Compound & System & Functional & Remark & E_B(Hf 4f7/2) (adsorbate-free surface E_vac = 0, calibrated to one experimental line) [eV] \\
\hline
pristine monoclinic HfO2(001) & surface Hf atom (bonded to 5 O and H, and to C of the adsorbate; 0.8 Å below the adsorbate-free surface's top heavy atom) beside intact adsorbed GaMe3, coverage 0.95 per nm² & r2SCAN ΔSCF on r2SCAN+rVV10 geometries & its lab check passed, but had no case like this; the surface is metastable, as it has a lower form; its calibration, in a metal, may not carry over; less sure for a transition metal in a compound & 22.15 \\